FeCd2I6 (No. 162) by r2SCAN+rVV10 -> magnetic moment 0.00 μB per atom
GaCs3O3 (No. 14) by r²SCAN -> magnetic moment 0.00 μB per atom
GaScZnO4 (No. 74) by HSE -> magnetic moment 0.00 μB per atom
Mn2Nd2BaO7 (No. 139) by r²SCAN (remark: 4f moments left out; the magnetic order is undecided) -> magnetic moment 0.67 μB per atom
Mo2O3 (No. 127) by r²SCAN -> magnetic moment 0.00 μB per atom
InCu4Mg (No. 216) by GGA-PBEsol -> magnetic moment 0.00 μB per atom
2H-NbLiSe2 by HSE -> magnetic moment 0.00 μB per atom
VGa2O4 (No. 91) by HSE -> magnetic moment 0.00 μB per atom
ordered HgGe0.5Si0.5P2 (No. 82) by HSE -> magnetic moment 0.00 μB per atom
MnMg6O8 (No. 225) by r2SCAN+U+rVV10 -> magnetic moment 0.00 μB per atom
V2Ga4O9 (No. 165) by r2SCAN+U -> magnetic moment 0.00 μB per atom
Mg56Si7CN48 (No. 22) by r²SCAN -> magnetic moment 0.00 μB per atom